Computed values

According to r2SCAN+U, the random-alloy phase of BiFe0.5Al0.5O3 (R3c, #161) has an E_mix of 14.5 meV/atom, a regular-solution coefficient of the mixing energy of 0.290 eV per shared site, a net spin moment ms of 0.00 μB/atom, a ρ of 8.35 g cm⁻³ and a (V − V_Vegard)/V_Vegard of 0.5 %.
According to r2SCAN+U, the (01-12) surface of CoSn(BO3)2 (R-3) (ending in half a plane of O over half a plane of B2O2, half a plane of O and CoSn) has an outward shift δz of outer O atoms with respect to mid-slab of -1.83 Å.
At the r²SCAN level, a neutral missing copper atom in TiCu2P (titanium copper phosphide) (I4_1/amd, #141) (8e (0, 0.25, 0.28), Cu-rich environment) shows a ΔEf of 0.58 eV.
According to HSE, the beryllium–vacancy complex (Be_Ga–v_O) in monoclinic Ga2O3 (remark: shallow levels aren't counted) has a highest stable q of 1 e and a minimum stable defect charge q of -1 e.
At the r²SCAN level, the (001) surface plane of Pr2O2Te (I4/mmm, #139) (a half-occupied layer of Te termination above Pr, from the bulk band edges) (remark: 4f levels left out) shows an IP of 6.17 eV.
According to r²SCAN, the (20-1) surface plane of Zr5N2 (zirconium nitride) (C2/c, #15) (a half-occupied layer of N termination above 2 Zr) has an E_vac − EF of 4.23 eV.
At the r2SCAN+rVV10 with HSE06 band edges level, an arsenic dopant on a germanium site in Ge4SeS3 (P-1, #2) (2i, frac. coords. 0.11 0.25 0.12, growth conditions minimizing the defect's E_form) shows an E_f(q = +1, EF = E_VBM) of 0.31 eV, an E_f(q = 0, EF = E_VBM) of 1.42 eV and an E_f(q = -1, EF = E_VBM) of 2.24 eV.
According to r²SCAN, the random-alloy phase of Y2O2.938Se0.062 (Ia-3, #206) has a formation energy from the elements of -3.81 eV per atom.
At the r2SCAN+rVV10 level, the (10-1) surface plane of NbSe3 (niobium selenide) (P2_1/m, #11) (Se termination above 2 Se) shows a work of cleavage of 24.9 meV/Å² and a direction-averaged surface stress (tensile positive) of 0.1 N/m.
At the r2SCAN with HSE06 band edges level, Br on S's site in RbPt2S3 (R-3m) shows a number of singly occupied orbitals in the +1 charge state of 0.00, a number of singly occupied orbitals in the 0 charge state of 1 and a number of singly occupied orbitals in the -1 charge state of 0.00.
At the r²SCAN level, the (0001) surface plane of YAg2Zn3 intermetallic (P6/mmm, #191) (YAg2 termination above 3 Zn and, on the other side, 3 Zn termination above YAg2) shows a surface energy averaged over both terminations of 1.27 J/m2 and an average of the principal surface stresses (mean of both faces, tension positive) of 1.2 N/m.
According to r2SCAN with HSE06 band edges, interstitial fluorine in GaAlF6 (gallium aluminum fluoride) (R-3, #148) has a number of singly occupied orbitals in the +1 charge state of 0.00, a number of singly occupied orbitals in the 0 charge state of 1 and a number of singly occupied orbitals in the -1 charge state of 0.00.
At the HSE level, the yttrium–yttrium complex (Y_Al–Y_Al) in corundum (Al2O3) (remark: shallow levels aren't counted) shows a highest stable q of 2 e and a minimum stable defect charge q of -1 e.
According to r²SCAN, the carbon–gallium complex (C_Si–Ga_Si) in 4H-SiC has a ΔE relative to the closest pair (lowest found, q = -1, d = 4.36 Å) of 0.06 eV.
At the r2SCAN with HSE06 band edges level, a missing oxygen atom in NaBS2O8 (P2/c, #13) (at (x, y, z) = (0.33, 0.34, 0.81), Wyckoff 4g) (remark: further charges may be stable) shows an E(2+/0) - E_VBM of 2.05 eV and an E_CBM - E(2+/0) of 6.20 eV.
At the r2SCAN with HSE06 band edges level, an indium dopant on an aluminum site in wurtzite AlN (Δμ at the growth limit of lowest defect ΔHf) shows an energy of defect formation with the Fermi level at the gap centre of 1.55 eV.
According to HSE, the random-alloy phase of PbTe0.886S0.114 (Fm-3m, #225) has a theoretical bandgap energy of 1.09 eV.
At the r²SCAN level, the (100) surface plane of V2FeGe (vanadium iron germanide) (Ama2, #40) (a half-occupied layer of V termination above VFeGe) shows an E_vac − EF of 3.79 eV.
According to HSE, a missing fluorine atom in KF·2H2O (Pmc2_1, #26) has an E(+/−) - E_VBM of 5.74 eV and an E_CBM - E(+/−) of 1.53 eV.
According to r²SCAN, a neutral missing strontium atom in SrPdIn intermetallic (Pnma, #62) (under strontium-rich conditions) has a ΔEf of 2.56 eV.
At the r2SCAN+rVV10 level, electron self-trapping in C6H4Ag2N2O5 (P2_1/c, #14) shows an energy gain of the trapped state over the delocalized state of 0.49 eV, a trap level below the conduction band edge of 0.98 eV, an energy cost of the lattice distortion of 0.49 eV and a hopping barrier of 0.09 eV.
According to r²SCAN, the (001) surface of CuSeO4 (P21/m) (ending in O (out of SeO) over Se (out of SeO) and 2 O) has a surface energy γ of 0.36 J/m2.
According to r2SCAN with HSE06 band edges, a nitrogen dopant on an oxygen site in MgSe2O5 (Pbcn, #60) (Wyckoff position 4c at (0, 0.43, 0.25), growth conditions giving the defect its lowest formation energy) has an E_f(q = +1, EF = E_VBM) of 3.59 eV, an E_f(q = 0, EF = E_VBM) of 3.82 eV and an E_f(q = -1, EF = E_VBM) of 5.22 eV.
At the HSE level, the (100) surface plane of Zn2VO(PO4)2 (I4cm, #108) (a half-occupied layer of VO termination above O, from the bulk band edges) shows an IP of 8.22 eV.